Calculated properties

| Compound | Space group | Functional | Result |
|---|---|---|---|
| AlGa₃NAs₃ | Pm, monoclinic | r²SCAN | unit-cell parameter a 6.209 Å; b lattice parameter 3.749 Å; lattice parameter c 6.592 Å; ρ 5.140 g/cm3; ⟨dNN⟩ 2.205 Å; lattice angle β of the conventional cell 90.56 deg |
| SrCaFe4Ge4 | Cmmm | PBEsol+SOC | calculated bandgap 0.0 eV |